Simulation summary

rev-vdW-DF2 predicts that Ru(CO)5 adsorbed on Al/Ru-terminated RuAl(110) (remark: a pose with a barely broken bond is lower; some starts fell apart, so it may be short-lived) has a zero-point energy change on adsorption of -0.06 eV, a net Bader charge on the adsorbate of -2.16 e, a work function change on adsorption (one adsorbate per 1.77 nm²) of 0.43 eV and a highest harmonic wavenumber of the adsorbate of 2022 cm-1.
rev-vdW-DF2 gives H2* on Rh(100) (remark: some starts fell apart, so it may be short-lived) a zero-point energy change on adsorption of 0.02 eV, a net Bader charge on the adsorbate of -0.02 e, a work function change on adsorption (one adsorbate per 1.16 nm²) of -0.07 eV and a highest harmonic wavenumber of the adsorbate of 4128 cm-1.
rev-vdW-DF2 gives NiCl2/NiSi(010) (Ni/Si-terminated, axis convention b < a < c) (remark: some starts fell apart, so it may be short-lived) a zero-point energy change on adsorption of 0.03 eV, a net Bader charge on the adsorbate of -1.20 e, a work function change on adsorption (one adsorbate per 1.16 nm²) of 0.16 eV and a highest harmonic wavenumber of the adsorbate of 270 cm-1.
rev-vdW-DF2 predicts that AlBr2I on aluminum-terminated D0₂₃-structured ZrAl3(110) has a zero-point energy change on adsorption of 0 eV, a net Bader charge on the adsorbate of -1.26 e, a work function change on adsorption (one adsorbate per 1.47 nm²) of 0.28 eV and a highest harmonic wavenumber of the adsorbate of 322 cm-1.